compound & system & method & remark & one-third of the trace of the ⁵⁹Co hyperfine tensor [MHz] & ⁵⁹Co dipolar hyperfine term A_dip (A_∥ = A_iso + 2A_dip) [MHz] \\
\hline
monoclinic ZrO2 & substitutional Co on the Zr site, charge -1, spin 2, about C1 symmetry, nucleus: Co with 5 O at 1.89 to 2.30 Å, part of the defect and with the most spin & HSE06 & transition-metal guests' couplings missed their lab check; the orbital term is left out, and may be large & -165 & 46.0 \\
α-Al2O3 & Co interstitial, charge 0, spin 1/2, about C1 symmetry, nucleus: Co with 4 O at 1.91 to 2.24 Å and 1 Al at 2.07 Å, part of the defect and with the most spin & r²SCAN on HSE06 geometries & transition-metal guests' couplings missed their lab check; this charge is never the stable one; the orbital term is left out, and may be large; in a test radical the isotropic part was over 25% off the all-electron value & -483 & -159 \\